With DFT-r2SCAN, we obtain for Zr4AlSi (I422) a shear modulus of elasticity of 74 GPa and a Young modulus of 183 GPa.
With DFT-HSE06, we obtain for CF4 (No. 15) a calculated Eg of 12.2 eV.